FeCo5Ga2 (I4/mmm) by r2SCAN → weight gain in the first step of sulfur uptake 6.5 %
FeCo3Ge (Cmcm) by r2SCAN → weight gain in the first step of sulfur uptake 10.5 %
Sr2Fe4GeP3 (Amm2) by r2SCAN → weight gain in the first step of sulfur uptake 2.8 %
Fe6CoGe (R3m) by r2SCAN → weight gain in the first step of sulfur uptake 11.8 %
FeCo7 (Fm-3m) by r2SCAN → weight gain in the first step of sulfur uptake 38.8 %
MoGe (P213) by r2SCAN → weight gain in the first step of sulfur uptake 19.0 %
MnNi4 (I4/m) by r2SCAN → weight gain in the first step of sulfur uptake 11.1 %
Fe5CoGa2 (R3m) by r2SCAN → weight gain in the first step of sulfur uptake 2.7 %
Pd3Cu5 (Im-3m) by r2SCAN → weight gain in the first step of sulfur uptake 6.7 %